crystal  space group  system  theory  calculated E_gap [eV]
Na4OI2  I4/mmm  (100) surface, 6.9 Å film  hybrid DFT (HSE06)  3.18
TiV5  Cmmm  (100) surface, 10.8 Å film  HSE03  0.00
Au3Ag6In2  -  slab model of the (001) surface, about 10 Å thick (on the ordered crystal's own axes), with Co for the outermost Ag  hybrid DFT (HSE06)  0.00
monoclinic Ta10W (100)  C2/m, no. 12  5.8 Å film  hybrid DFT (HSE06)  0.00